crystal & space group & case & theory & result \\
\hline
Ba2ZnGe & P21/m & - & r2SCAN & reflectance dip wavelength 550 nm; reflectance at the dip minimum 39 % \\
GaNpCl4 & R-3m & - & r2SCAN+rVV10 & m*_DOS (electrons) 17 m0; effective density of states in the conduction band at 300 K 1.8e+21 per cm³; energy difference from the first conduction band to the next with the same spin 0.00 eV; spin splitting between the conduction band edges 0.79 eV; hole effective mass mp* 4.4 m0; m*_DOS,h 2.2 m0 \\
Sc1 Ti2 & Cmcm, #63 & - & r2SCAN & ΔHf 0.1 eV atom⁻¹ \\
Cl6 K1 Mn1 Rb1 & P312, #149 & - & r2SCAN+U+rVV10 & local magnetic moment on Mn 3.15 μ_B; local magnetic moment on Cl -0.05 μ_B \\
Eu1 Ge2 I6 & C2/m, #12 & 151Eu nuclear gamma resonance (NGR) spectrum & r2SCAN+rVV10 & isomeric shift of Eu referred to EuF3 -12.7 mm/s; signed quadrupole coupling constant (QCC) of Eu -4.68 mm/s; Eu-site Vzz -3.72 ×10²¹ V/m²; europium electric field gradient (EFG) asymmetry parameter 0.60 \\
Ni3Mn3Te2O16 & Cm & - & r2SCAN+U & magnetic moment per atom 0.4 μB per atom \\
Cu1 Li1 Pa2 S5 & Cmc21, #36 & - & r2SCAN & conduction-band effective mass 1.20 m0 \\
In2 Ir2 Rh1 Y3 Zn1 & Amm2, #38 & - & r2SCAN & imaginary dielectric function ε2 (interband only) at 0.5 eV 105; imaginary dielectric function ε2 (interband only) at 0.75 eV 64; imaginary dielectric function ε2 (interband only) at 1 eV 32; imaginary dielectric function ε2 (interband only) at 1.25 eV 31; imaginary dielectric function ε2 (interband only) at 1.5 eV 27; imaginary dielectric function ε2 (interband only) at 2 eV 17 \\
Ba1 Mg5 & F-43m, #216 & - & r2SCAN & average Bader volume per Ba atom 31.7 Å³; average Bader volume per Mg atom 28.0 Å³ \\
Na1 Ta2 Te4 & C2/m, #12 & - & r2SCAN+rVV10 & volume 27 Å3/atom \\
Ca3 Cu3 Rh1 & C2/m, #12 & - & r2SCAN & ρλ along the worst axis 32.1 ×10⁻¹⁶ Ω m² \\
Ba2 In1 La1 Te4 & P2/m, #10 & - & r2SCAN+rVV10 & average Bader volume per Ba atom 29.6 Å³; average Bader volume per La atom 24.7 Å³; average Bader volume per In atom 29.9 Å³; average Bader volume per Te atom 50.3 Å³ \\
Al2 Au5 Pd5 & C2/m, #12 & - & r2SCAN & plasma energy 5.48 eV; root-mean-square Fermi velocity 7.56 ×10⁵ m/s; ρλ 13.3 ×10⁻¹⁶ Ω m²; ħω_p,min 5.03 eV; maximum Drude plasma frequency 5.88 eV; product of resistivity and electron mean free path along the most favourable axis 12.4 ×10⁻¹⁶ Ω m² \\
Au6 Ga2 Sb1 & C2/m, #12 & - & r2SCAN & width of the hyperbolic region 0.00 eV; mean ε2 over 800–2500 nm (interband only, no Drude term) 69 \\
Co1 Mo1 P2 & Pnma, #62 & - & r2SCAN & electronic density of states at the Fermi level N(EF) 0.24 per eV per atom \\
Pd4 Pt1 Zn5 & P4/mmm, #123 & - & r2SCAN & imaginary dielectric function ε2 (interband only) at 0.5 eV 19; imaginary dielectric function ε2 (interband only) at 0.75 eV 12; imaginary dielectric function ε2 (interband only) at 1 eV 13; imaginary dielectric function ε2 (interband only) at 1.25 eV 13; imaginary dielectric function ε2 (interband only) at 1.5 eV 11; imaginary dielectric function ε2 (interband only) at 2 eV 11 \\
ZrAuAl2 & Cmcm & - & r2SCAN & imaginary dielectric function ε2 (interband only) at 0.5 eV 38; imaginary dielectric function ε2 (interband only) at 0.75 eV 34; imaginary dielectric function ε2 (interband only) at 1 eV 29; imaginary dielectric function ε2 (interband only) at 1.25 eV 24; imaginary dielectric function ε2 (interband only) at 1.5 eV 28; imaginary dielectric function ε2 (interband only) at 2 eV 20 \\
TiMoRh6 & P4/mmm & - & r2SCAN & bulk elastic modulus 275 GPa \\
Cd1 Cs2 Hf1 Te4 & Fddd, #70 & - & r2SCAN+rVV10 & Cs-site Vzz 2.82 ×10²¹ V/m²; cesium electric field gradient (EFG) asymmetry parameter 0.24; magnitude of the Cs quadrupole coupling constant 0.234 MHz; highest NQR transition frequency for Cs 0.050 MHz; Cd-site Vzz -5.20 ×10²¹ V/m²; cadmium electric field gradient (EFG) asymmetry parameter 0.03 \\
C4H12Br4Se2Te & P21/c, #14 & - & r2SCAN+rVV10 & bulk elastic modulus 11 GPa \\
Ca3 Ce2 P6 Zr1 & C2/m, #12 & - & HSE06 & calculated VBM–CBM gap 0.7 eV \\
parakeldyshite (Na2ZrSi2O7) & P-1, #2 & - & r2SCAN & C45 8.1 GPa; C46 23.4 GPa; C56 -17.3 GPa \\
Ga1 In8 Pt3 & Pm-3m, #221 & - & r2SCAN & plasma energy 5.94 eV; root-mean-square Fermi velocity 9.56 ×10⁵ m/s; ρλ 14.0 ×10⁻¹⁶ Ω m² \\
TlCuPS3 & P21/c & - & r2SCAN shifted to the HSE06 gap + SOC & calculated optical absorption onset relative to Eg 0.26 eV; direct-transition absorption onset at α = 10 × 10⁴ cm⁻¹ 3.36 eV; coefficient of direct absorption for 589 nm light 0.00 per μm; maximum theoretical PV efficiency for a 0.5-micrometer-thick absorber (direct absorption only) 5.2 % \\
Al5 Ca1 Ir1 & P4/mmm, #123 & - & r2SCAN & plasma energy 4.50 eV; root-mean-square Fermi velocity 7.07 ×10⁵ m/s; ρλ 17.8 ×10⁻¹⁶ Ω m²; ħω_p,min 3.90 eV; maximum Drude plasma frequency 4.78 eV; product of resistivity and electron mean free path along the most favourable axis 15.5 ×10⁻¹⁶ Ω m² \\
Bi2TeSeBr2 & P3m1 & - & r2SCAN+rVV10 & minimum Bi–Se interatomic distance 2.85 Å; minimum Bi–Te interatomic distance 3.01 Å; minimum Bi–Br interatomic distance 3.08 Å \\
LaCo5P2 & Immm & - & r2SCAN & unscreened plasma energy of the conduction electrons 2.86 eV; minimum unscreened ħω_p over polarizations 2.49 eV; ħω of the lowest plasmon 17.07 eV; plasmonic quality factor −ε1/ε2 at 633 nm 0.15; total solar absorptance of an opaque surface 42 %; T_lum (film thickness 10 nm) 25 % \\
Cu1 Sn3 Ti5 & P63/mcm, #193 & - & r2SCAN & ΔHf -0.4 eV atom⁻¹ \\
BaPtCm2O5 & P4/mbm, #127 & - & r2SCAN & ΔE_hull 0.0 meV/atom; cohesive energy of the solid 6.06 eV atom⁻¹; density 11.23 g/cm³; net magnetic moment 0.00 μB per formula unit; energy of formation including the spin-orbit interaction -2.769 eV atom⁻¹ \\
AgAsO2 & C2 & - & r2SCAN shifted to the HSE06 gap & direct-transition absorption onset at α = 1 × 10⁴ cm⁻¹ 3.86 eV; calculated optical absorption onset relative to Eg 0.22 eV; direct-transition absorption onset at α = 10 × 10⁴ cm⁻¹ 4.66 eV; coefficient of direct absorption for 589 nm light 0.00 per μm; maximum theoretical PV efficiency for a 0.5-micrometer-thick absorber (direct absorption only) 0.1 % \\
As1 La4 O1 P2 & Cmcm, #63 & - & r2SCAN+rVV10 & imaginary dielectric function ε2 (interband only) at 0.5 eV 13; imaginary dielectric function ε2 (interband only) at 0.75 eV 6.9; imaginary dielectric function ε2 (interband only) at 1 eV 2.5; imaginary dielectric function ε2 (interband only) at 1.25 eV 2.9; imaginary dielectric function ε2 (interband only) at 1.5 eV 2.8; imaginary dielectric function ε2 (interband only) at 2 eV 5.6 \\
Ag1 Cs1 Cu2 Se2 & C2/m, #12 & - & r2SCAN + SOC & magnitude of the valence-band spin splitting 0.00 meV; spin-splitting parameter α of the valence band 0.00 eV Å; SOC-induced conduction-band spin splitting 0.00 meV; conduction-band spin-splitting coefficient α 0.00 eV Å \\